amorphous Ga2O3, Ga atom (bonded to 4 O; 3.80 Å from the defect) at interstitial H (charge -1; as a hydroxyl; nearest metals Ga at 2.5 Å, Ga at 2.5 Å, Ga at 2.7 Å, Ga at 3.2 Å and Ga at 3.2 Å) by HSE06 on r2SCAN geometries (remark: such values missed their lab check; a learned potential made the glass; metals trap two of the electrons) -> ⁷¹Ga quadrupolar coupling constant C_Q 16.9 MHz